formula & system & functional & remark & energy relative to the polar Pca21 phase [meV per formula unit] \\
\hline
m-phase Hf0.5Zr0.5O2 (P21/c) with a titanium content of 9.38% of all cations & stress-free, Zr15Hf14Ti3O64 SQS supercell, one configuration & r²SCAN & not checked against measurements & -56.0 \\
Pbcn-phase HfO2 with Yb substituting 6.25% of the cations, compensated by O vacancies at 1.56% of O sites & stress-free, Hf30Yb2O63 SQS supercell, one configuration & HSE06 on r2SCAN+rVV10 geometries & not checked against measurements & 30.0 \\
antipolar orthorhombic (Pbca) Hf0.5Zr0.5O2 with Gd on 3.12% of the cation sites, Sc on 3.12% of the cation sites and compensating vacancies on 1.56% of the O sites & stress-free, one quasi-random Hf15Zr15GdScO63 cell & PBEsol & not checked against measurements & -11.5 \\
tetragonal HfO2:Sn (P42/nmc, Sn at 25% of cations) & stress-free, Hf24Sn8O64 SQS supercell, one configuration & r2SCAN+rVV10 & this method missed its lab check; the tetragonal cell is distorted, and is tetragonal only on average & 40.1 \\
tetragonal ZrO2:Sn (P42/nmc, Sn at 25% of cations) & stress-free, Zr24Sn8O64 SQS supercell, one configuration & r2SCAN+rVV10 & this method missed its lab check; the tetragonal cell is distorted, and is tetragonal only on average & 10.8 \\
antipolar orthorhombic (Pbca) ZrO2 with Sc on 3.12% of the cation sites and Nb on 3.12% of the cation sites & stress-free, one quasi-random Zr30ScNbO64 cell & PBEsol & not checked against measurements & -11.0 \\
scandium and niobium co-doped HfO2, antipolar orthorhombic phase (Pbca), at 6.25% and 6.25% of cation sites, respectively & stress-free, Hf28Sc2Nb2O64 SQS supercell, one configuration & LDA & not checked against measurements & -16.3 \\
non-polar orthorhombic (Pbcn) HfO2 with Si on 6.25% of the cation sites, with the dopants filling adjacent cation planes in turn, normal to the polar phase's c axis & unstrained Hf30Si2O64 supercell & HSE06 on r2SCAN+rVV10 geometries & not checked against measurements & -11.8 \\
tetragonal (P42/nmc) HfO2 with Si on 3.12% of the cation sites & stress-free, one quasi-random Hf31SiO64 cell & LDA & the same calculation in r2SCAN+rVV10 missed its lab check & 22.6 \\
gallium and tantalum co-doped ZrO2, monoclinic P21/c polymorph, 6.25% and 6.25% of cation sites respectively & stress-free, Zr28Ga2Ta2O64 SQS supercell, one configuration & r2SCAN+rVV10 & not checked against measurements & -31.1 \\
antipolar o-Hf0.5Zr0.5O2 (Pbca) doped with 6.25 cat.% Nb and with N on 3.12% of the anion sites & stress-free, Hf15Zr15Nb2O62N2 SQS supercell, one configuration & PBEsol & not checked against measurements & -13.3 \\
antipolar orthorhombic Pbca ZrO2 with a gadolinium cation fraction of 18.8% and a compensating oxygen-vacancy concentration of 4.69% of O sites & stress-free, Zr26Gd6O61 SQS supercell, one configuration & LDA & not checked against measurements; the polar phase is strongly distorted; a more distorted form of the stress-free polar phase is lower; the antipolar phase is strongly distorted; a more distorted form of the stress-free antipolar phase is lower & -13.6 \\
tetragonal HfO2 in P42/nmc with Si at 6.25% of the cation sites and uncompensated O vacancies at 1.56% of the O sites & stress-free, Hf30Si2O63 SQS supercell, one configuration & r²SCAN & the same calculation in r2SCAN+rVV10 missed its lab check; the tetragonal cell is distorted, and is tetragonal only on average & -6.0 \\
gallium and niobium co-doped ZrO2, antipolar orthorhombic phase (Pbca), at 3.12% and 3.12% of cation sites, respectively & stress-free, Zr30GaNbO64 SQS supercell, one configuration & r2SCAN+rVV10 & not checked against measurements & -9.0 \\
monoclinic (P21/c) ZrO2 with Fe on 6.25% of the cation sites and compensating vacancies on 1.56% of the O sites & stress-free, one quasi-random Zr30Fe2O63 cell & HSE06 on r2SCAN+rVV10 geometries & not checked against measurements & -65.8 \\
non-polar orthorhombic (Pbcn) HfO2 with Sr on 6.25% of the cation sites and compensating vacancies on 3.12% of the O sites, with the dopants filling adjacent cation planes in turn, normal to the polar phase's b axis & unstrained Hf30Sr2O62 supercell & r2SCAN+rVV10 & not checked against measurements & 108.0 \\
antipolar orthorhombic (Pbca) HfO2 with Zr on 50% of the cation sites, with the dopants filling adjacent cation planes in turn, normal to the polar phase's a axis & unstrained Hf16Zr16O64 supercell & r²SCAN & not checked against measurements & -13.3 \\
tetragonal (P42/nmc) HfO2 with Gd on 6.25% of the cation sites, Ce on 3.12% of the cation sites and compensating vacancies on 1.56% of the O sites & stress-free, one quasi-random Hf29Gd2CeO63 cell & r²SCAN & the same calculation in r2SCAN+rVV10 missed its lab check; the tetragonal cell has distorted in this method & 33.3 \\
monoclinic (P21/c) ZrO2 with Sc on 6.25% of the cation sites and Nb on 6.25% of the cation sites & stress-free, one quasi-random Zr28Sc2Nb2O64 cell & r2SCAN+rVV10 & not checked against measurements & -34.5 \\
Ce-substituted Pbca Hf0.5Zr0.5O2 (antipolar orthorhombic), Ce/(all cations) = 12.5% & stress-free, Hf14Zr14Ce4O64 SQS supercell, one configuration & LDA & not checked against measurements & -5.8 \\
tetragonal ZrO2 (P42/nmc) with cation sites 12.5% occupied by V and 3.12% vacant as charge compensation & stress-free, Zr27V4O64 SQS supercell, one configuration & r2SCAN+rVV10 & this method missed its lab check; the tetragonal cell is distorted, and is tetragonal only on average & -29.5 \\
tetragonal (P42/nmc) ZrO2 with Co on 3.12% of the cation sites and compensating vacancies on 1.56% of the O sites & stress-free, one quasi-random Zr31CoO63 cell & PBEsol & the same calculation in r2SCAN+rVV10 missed its lab check & 15.4 \\
gallium and tantalum co-doped Hf0.5Zr0.5O2, monoclinic P21/c polymorph, 6.25% and 6.25% of cation sites respectively & stress-free, Hf14Zr14Ga2Ta2O64 SQS supercell, one configuration & r2SCAN+rVV10 & not checked against measurements & -35.7 \\
P21/c-phase Hf0.5Zr0.5O2 with an uncompensated oxygen-vacancy concentration of 1.56% of oxygen sites & stress-free, Hf16Zr16O63 SQS supercell, one configuration & r²SCAN & not checked against measurements & -49.5 \\